{"compound": "TlPbCeCl6", "space_group": "P-31c", "method": "HSE06", "maximum magnitude of the atomic-sphere moment μ(Ce) [μB]": 0.98}